Simulation summary

orthorhombic PtSi (Pnma) was studied in PBEsol, where its average DOS within approximately ±0.2 eV of the Fermi level equals 0.233 states/eV per atom.

The (110) facet of rock-salt indium mononitride (10.0 Å thick film) was studied in PBE, where its average DOS within approximately ±0.2 eV of the Fermi level equals 0.154 states/eV per atom.

Within PBE, the (010) facet of NbTaAsP (Imm2) (6.8 Å thick film) is found to have an average DOS within approximately ±0.2 eV of the Fermi level of 0.557 states/eV per atom.

Within r2SCAN, the (100) facet of NiPdGe₂ (Pmn2₁) (5.3 Å thick film) is found to have an average DOS within approximately ±0.2 eV of the Fermi level of 0.404 states/eV per atom.

Within PBE, the (112̄0) facet of AgLiH₃ (R3c) (7.5 Å thick film) is found to have an average DOS within approximately ±0.2 eV of the Fermi level of 0.084 states/eV per atom.

The (010) facet of AgAu₃Pd₂ (C2/m) (12.8 Å thick film) was studied in PBEsol (remark: doubtful), where its average DOS within approximately ±0.2 eV of the Fermi level equals 0.406 states/eV per atom.

Nb₂TaN₃ (Amm2) was studied in PBEsol, where its average DOS within approximately ±0.2 eV of the Fermi level equals 0.088 states/eV per atom.

WGeSi (Fmm2) was studied in PBE, where its average DOS within approximately ±0.2 eV of the Fermi level equals 0.173 states/eV per atom.

TaTiSi₂ (P6̄m2) was studied in MS2, where its average DOS within approximately ±0.2 eV of the Fermi level equals 0.386 states/eV per atom and its average v_F equals 7.038 10⁵ m/s.

A 2D sheet of WTaS₂Se₂ (Pm) (1L) was studied in PBEsol, where its average DOS within approximately ±0.2 eV of the Fermi level equals 0.494 states/eV per atom.

rock-salt scandium(III) nitride (Fm3̄m) was studied in PBE, where its average DOS within approximately ±0.2 eV of the Fermi level equals 0.022 states/eV per atom.

The (100) surface of AgAl5 (C2/m) (7.0 Å film) was studied in optB86b-vdW, where its average DOS within approximately ±0.2 eV of the Fermi level equals 0.490 states/eV per atom.

bcc vanadium metal was studied in PBEsol, where its average DOS within approximately ±0.2 eV of the Fermi level equals 1.776 states/eV per atom and its average v_F equals 3.939 10⁵ m/s.

Within PBE+rVV10L, Al₂NiPt (Pmn2₁) is found to have an average DOS within approximately ±0.2 eV of the Fermi level of 0.355 states/eV per atom.

The (101) surface of KNi2S2 (I4/mmm) (11.0 Å film) was studied in r2SCAN, where its average DOS within approximately ±0.2 eV of the Fermi level equals 0.614 states/eV per atom, its spin polarisation in the vicinity of the Fermi level equals -27.27 % and its largest local spin magnetic moment μ_spin equals 0.978 Bohr magnetons.

Within PBE, the (101̄0) facet of PdCo (R3̄m) (5.3 Å thick film) is found to have an average DOS within approximately ±0.2 eV of the Fermi level of 1.130 states/eV per atom, a spin polarisation in the vicinity of the Fermi level of -72.81 % and a largest local spin magnetic moment μ_spin of 2.031 Bohr magnetons.

Within PBE, the (101̄0) facet of NbTiC₂ (R3̄m) (5.4 Å thick film) is found to have an average DOS within approximately ±0.2 eV of the Fermi level of 0.605 states/eV per atom.

CuBa (P6₃/mmc) was studied in LDA, where its average DOS within approximately ±0.2 eV of the Fermi level equals 0.579 states/eV per atom.

A (11-20) film of Li3InGa (about 9 Å thick, with Hg for the outermost In) was studied in RPBE, where its average DOS within approximately ±0.2 eV of the Fermi level equals 0.373 states/eV per atom.

Within r2SCAN, the (001) facet of CoRuSi₂ (P2₁) (9.1 Å thick film) is found to have an average DOS within approximately ±0.2 eV of the Fermi level of 0.411 states/eV per atom.

The (010) facet of NiPtZr₂ (Amm2) (6.7 Å thick film) was studied in vdW-DF-cx, where its average DOS within approximately ±0.2 eV of the Fermi level equals 0.888 states/eV per atom.

Within optB88-vdW, VPBr (P3m1) is found to have an average DOS within approximately ±0.2 eV of the Fermi level of 0.724 states/eV per atom, an average v_F of 1.581 10⁵ m/s, a spin polarisation in the vicinity of the Fermi level of 97.07 % and a largest local spin magnetic moment μ_spin of 0.946 Bohr magnetons.

The (100) surface of MoGeSi (Pnma) (6.2 Å film) was studied in PBE, where its average DOS within approximately ±0.2 eV of the Fermi level equals 0.577 states/eV per atom.

Within WC, the (100) facet of NiCo₂Si₆ (Immm) (3.8 Å thick film) is found to have an average DOS within approximately ±0.2 eV of the Fermi level of 0.530 states/eV per atom.